Calculated properties

[DFT-r2SCAN] YScNb2O8 (C2): lattice constant a = 6.947 Å, lattice constant b = 10.77 Å, lattice constant c = 5.026 Å
[HSE06+D3] hexagonal HgO (remark: doubtful: two programs disagree under rev-vdW-DF2): lattice constant a = 3.671 Å, lattice constant c = 8.857 Å [measured: a = 3.577, c = 8.681 Å (trigonal)]